Formula & System & experiment & Method & Remark & Result \\
\hline
boron impurity replacing silicon at the interface between type-B CoSi$_{2}$(111) and Si(111) & 1.95×10¹⁴ cm⁻² & - & r2SCAN & another sort of site lies lower; the Fermi level reaches a band edge; a lone dopant may differ; an idealized interface; this method failed its lab check & n-type SBH 0.79 eV; hole barrier height -0.01 eV \\
C substituting for Si at the WSi$_{2}$(110)/Si(111) interface & 1.95×10¹⁴ cm⁻² & - & r2SCAN & the contact is strongly strained; a lone dopant may differ; an idealized interface; this method failed its lab check & energy of segregation from the silicon interior to the interface -1.23 eV; interfacial segregation energy relative to bulk WSi$_{2}$ -3.08 eV; transfer energy from bulk Si to bulk WSi$_{2}$ 1.85 eV \\
Al$_{0.3125}$Ga$_{0.6875}$N/In$_{0.0625}$Al$_{0.4375}$Ga$_{0.5}$N heterostructure, (10−10) orientation, at the in-plane lattice constant of GaN & - & - & HSE06 with spin–orbit coupling & - & conduction band offset ΔE$_{c}$ (positive if lower in Al$_{0.3125}$Ga$_{0.6875}$N) -0.030 eV; computed E$_{g}$(Al$_{0.3125}$Ga$_{0.6875}$N) 3.695 eV; computed E$_{g}$(In$_{0.0625}$Al$_{0.4375}$Ga$_{0.5}$N) 3.730 eV \\
trigonal Ge$_{2}$Sb$_{2}$Te$_{5}$(0001)/trigonal Pr$_{2}$O$_{3}$(01-11) & - & - & r2SCAN+rVV10 & - & work of separation 0.40 J m⁻²; shortest nearest-neighbor distance across the interface 3.14 Å; interface dipole potential step ΔV 0.15 eV \\
cubic Rh(100) on cubic Bi$_{12}$GeO$_{20}$(100) & - & - & r2SCAN+rVV10 with HSE06 band edges & this method failed a lab check: a barrier's change between two metals on one substrate & p-SBH 2.29 eV \\
Ni_Pt substitutional defect at the interface between PtSi(001) and Si(001) & 0.84×10¹⁴ cm⁻² & - & r2SCAN & another sort of site lies lower; an idealized interface; this method failed its lab check & interstitial site energy in the bulk-like region of Si, referenced to the main interfacial site 1.66 eV; ΔE (interface interstitial minus main interface site) -0.16 eV; energy on the Pt site in the fourth atomic layer of PtSi relative to the main interface site 0.00 eV; dopant energy on the Pt sublattice deep inside PtSi, relative to the primary interface site -0.01 eV \\
crystalline Nb$_{3}$Ir gate electrode on a-HfO$_{2}$, with 4.5 interfacial O atoms per nm² & - & - & r2SCAN with HSE06 band edges & a learned potential made the glass; doubtful & p-SBH 3.849 eV \\
film of tetragonal CuGaS$_{2}$(110) on tetragonal CuAlS$_{2}$(110) & - & - & r2SCAN+rVV10 with HSE06 band edges & - & valence band offset ΔE$_{v}$ (positive if lower in CuAlS$_{2}$) 0.31 eV \\
orthorhombic ZrPtGe(001) on orthorhombic Cu$_{2}$CdSiSe$_{4}$(010) & - & - & r2SCAN+rVV10 with HSE06 band edges & this method failed a lab check: a barrier's change between two metals on one substrate & n-SBH 0.57 eV; p-SBH 1.00 eV \\
GaN(10-10) covered by YGa$_{2}$ & - & - & r2SCAN & - & γ$_{int}$ 1.04 J m⁻² \\
Hf(0001) coating on 4H-structured SiC(11−20) & - & Hf on SiC (6H): Schottky barrier for electrons 0.97 eV (n-type, I-V) & r2SCAN+rVV10 with HSE06 band edges & - & n-SBH 1.43 eV \\
Fm-3m BaSe(100) on Pca21 HfO2(100) & - & - & r2SCAN+rVV10 & - & work of separation 0.66 J m⁻²; shortest nearest-neighbor distance across the interface 2.71 Å; interface dipole potential step ΔV -1.36 eV \\
cubic Mo(110)/hexagonal WS$_{2}$(0001) & - & - & r2SCAN+rVV10 & - & shortest nearest-neighbor distance across the interface 2.45 Å; interface dipole potential step ΔV 0.10 eV \\
CdSe$_{0.5625}$Te$_{0.4375}$/CdS$_{0.1875}$Se$_{0.0625}$Te$_{0.75}$ heterostructure, (001) orientation, at the in-plane lattice constant of MgTe & - & - & HSE06 with spin–orbit coupling & - & conduction band offset ΔE$_{c}$ (positive if lower in CdSe$_{0.5625}$Te$_{0.4375}$) 0.155 eV; valence band offset ΔE$_{v}$ (positive if lower in CdS$_{0.1875}$Se$_{0.0625}$Te$_{0.75}$) -0.122 eV; computed E$_{g}$(CdSe$_{0.5625}$Te$_{0.4375}$) 1.086 eV; computed E$_{g}$(CdS$_{0.1875}$Se$_{0.0625}$Te$_{0.75}$) 1.119 eV \\
SrGeO$_{3}$/La$_{0.5}$Bi$_{0.5}$GaO$_{3}$ heterostructure, (001) orientation, at the in-plane lattice constant of SrTiO$_{3}$ & - & - & a dielectric-dependent hybrid with spin–orbit coupling & this method failed a lab check: barrier for electrons & conduction band offset ΔE$_{c}$ (positive if lower in SrGeO$_{3}$) 2.453 eV \\
a-SiO$_{2}$/mostly crystalline HfO$_{2}$ interface with a layer of P oxide at a coverage of 3.6×10¹⁴ cations/cm² & - & - & r2SCAN with HSE06's opening & a learned potential made the glass; this method failed its lab check & computed band gap of the slab 4.951 eV \\
tetragonal WSi$_{2}$(001) on tetragonal Ca$_{2}$ZnN$_{2}$(001) & - & - & r2SCAN+rVV10 with HSE06 band edges & this method failed a lab check: a barrier's change between two metals on one substrate & n-SBH 0.92 eV; p-SBH 0.68 eV \\
I-42d CuInTe2(001) on F-43m AlSb(100), fit 2 & - & - & r2SCAN+rVV10 with HSE06 band edges & not checked against measurements & valence band offset ΔE$_{v}$ (positive if lower in AlSb) 0.38 eV; conduction band offset ΔE$_{c}$ (positive if lower in AlSb) -0.35 eV \\
cubic PrB$_{6}$(111) on hexagonal MoSe$_{2}$(0001) & - & - & r2SCAN+rVV10 with HSE06 band edges & this method failed a lab check: a barrier's change between two metals on one substrate; 4f levels left out & n-SBH 0.28 eV; p-SBH 1.12 eV \\
Sn(100) coating on Ca-ended CaSnO$_{3}$(010) & - & - & r2SCAN+rVV10 & - & equilibrium interfacial distance d$_{0}$ 2.63 Å \\
4H-SiC(000-1) covered by ZrAs & - & - & r2SCAN with HSE06 band edges & this method failed its lab check & n-SBH 1.18 eV; p-SBH 1.95 eV \\
β-Ga$_{2}$O$_{3}$(100) covered by AuSn & - & - & r2SCAN & - & γ$_{int}$ 1.25 J m⁻² \\
orthorhombic Nb$_{3}$B$_{4}$(001)/TiO$_{2}$(100) [P4$_{2}$/mnm] & - & - & r2SCAN+rVV10 & - & shortest nearest-neighbor distance across the interface 1.99 Å; interface dipole potential step ΔV -1.29 eV \\
AlN(0001) covered by PdCoO$_{2}$ & - & - & r2SCAN & - & γ$_{int}$ -3.71 J m⁻² \\